AgSc4AlSe8 (space group P-42m) (-2.4% uniaxial strain along [100]) was studied in DFT-PBEsol, where its directionally averaged hole effective mass (harmonic mean) equals 1.073 m₀, its ΔE vs. the undeformed cell equals 0.653 meV atom⁻¹ and its uniaxial stress (tension positive) equals -0.292 GPa. Within DFT (r2SCAN), Zn2SnGeN4 (space group Pmn2_1) is found to have a directionally averaged hole effective mass (harmonic mean) of 0.371 m₀. Al4As3Sb (space group R3m) was studied in MS-B86bl, where its directionally averaged hole effective mass (harmonic mean) equals 0.283 m₀. GaBr2 (space group Cm) was studied in optB88-vdW, where its directionally averaged hole effective mass (harmonic mean) equals 0.848 m₀. CaSnO3 (space group R-3) was studied in DFT-PBEsol (remark: doubtful), where its directionally averaged hole effective mass (harmonic mean) equals 2.167 m₀. Ga2Al2P3Sb (space group R3m) was studied in DFT (r2SCAN), where its directionally averaged hole effective mass (harmonic mean) equals 0.271 m₀, its Hill shear modulus equals 46.70 GPa, its isotropic Young's modulus in the Voigt–Reuss–Hill (VRH) scheme equals 116.3 GPa, its single-crystal elastic constant C11 equals 145.1 GPa and its single-crystal elastic constant C12 equals 43.38 GPa. Within DFT (LDA), Al3GaNPAs2 (space group Cm) (remark: doubtful) is found to have a directionally averaged hole effective mass (harmonic mean) of 0.259 m₀. Within DFT-PBEsol, CsKLaBiS4 (space group P2/m) (on the lattice of CsKLaBiSe4) (remark: doubtful) is found to have a directionally averaged hole effective mass (harmonic mean) of 0.861 m₀. Ba3Ti2O3S4 (space group P63) was studied in DFT-PBEsol (remark: doubtful), where its directionally averaged hole effective mass (harmonic mean) equals 3.973 m₀. Within r²SCAN+D4+SOC, Al5GaP5As (space group P1) is found to have a directionally averaged hole effective mass (harmonic mean) of 0.335 m₀. K2Sb2TeSe3 (space group P1) was studied in SCAN, where its directionally averaged hole effective mass (harmonic mean) equals 1.526 m₀. Within DFT (r2SCAN), MgCd3Zn2S6 (space group P3m1) (-1% biaxial strain in the (11-20) plane) is found to have a directionally averaged hole effective mass (harmonic mean) of 0.591 m₀, a ΔE vs. the undeformed cell of 1.560 meV atom⁻¹ and a mean in-plane stress (negative in compression) of -0.963 GPa. Within DFT (r2SCAN), CsZnP (space group P-6m2) (-2.4% uniaxial strain along [1-100]) (remark: doubtful) is found to have a directionally averaged hole effective mass (harmonic mean) of 0.276 m₀. B4BiAsSb2 (space group Amm2) was studied in vdW-DF2 (remark: doubtful: the gap is so narrow that the bands may be inverted), where its directionally averaged hole effective mass (harmonic mean) equals 0.163 m₀. Within DFT-PBEsol, Ba2Ag2HfS5 (space group C2/m) (remark: doubtful: the gap is so narrow that the bands may be inverted) is found to have a directionally averaged hole effective mass (harmonic mean) of 0.439 m₀. SrCu2SiS4 (space group P-42c) (at 6 GPa) was studied in DFT (r2SCAN), where its directionally averaged hole effective mass (harmonic mean) equals 1.355 m₀. Within MS0, C22H12S4 (space group P-1) (at 4 GPa) (remark: doubtful) is found to have a directionally averaged hole effective mass (harmonic mean) of 3.166 m₀. Within SCAN+rVV10, GaAlSe2 (space group P-6m2) is found to have a directionally averaged hole effective mass (harmonic mean) of 0.402 m₀. C4H6N2Se2Ge (space group Pmmn) was studied in DFT (r2SCAN) (remark: doubtful), where its directionally averaged hole effective mass (harmonic mean) equals 1.343 m₀. Within DFT-PBEsol, SrTa2P2O11 (space group Cm) (remark: doubtful) is found to have a directionally averaged hole effective mass (harmonic mean) of 1.714 m₀. Within DFT-PBEsol, InAl5P2As4 (space group P3m1) is found to have a directionally averaged hole effective mass (harmonic mean) of 0.263 m₀. Within DFT (r2SCAN), Pb2GeS3 (space group Amm2) (remark: doubtful) is found to have a directionally averaged hole effective mass (harmonic mean) of 0.358 m₀. C16H14IN3Te2 (space group P1) was studied in r²SCAN+D3(BJ) (remark: doubtful), where its directionally averaged hole effective mass (harmonic mean) equals 2.550 m₀. Within DFT-PBEsol, Na2Bi2O2SSe (space group Cm) (remark: doubtful: it relaxed to a cell whose proportions differ from the given one's by over 8%) is found to have a directionally averaged hole effective mass (harmonic mean) of 0.881 m₀ and an energy relative to the P4mm ordering of 2.165 meV atom⁻¹.